DFT results

rMS-RPBEl run on RbLa2TlSe4 in P-6m2 finished: V/N = 34.4 Å³ per atom